Computed values

TiRbTe$_2$ [C2/c]
functional: r²SCAN+rVV10
m$_e$*: 1.60 m₀

Fe$_2$MnV [P4/mmm]
functional: DFT (r2SCAN)
interband ε$_2$ at 3 eV: 20
interband ε$_2$ at 5 eV: 9.2

C$_{12}$H$_{12}$F$_6$N$_4$Si [P$\bar{1}$]
functional: r²SCAN+rVV10
compression modulus: 28 GPa

ZnCuTi$_4$N$_2$ [P$\bar{6}$m2]
functional: DFT (r2SCAN)
first-neighbor distance r(Ti–N): 2.06 Å
first-neighbor distance r(Ti–Cu): 2.72 Å
first-neighbor distance r(Ti–Zn): 2.80 Å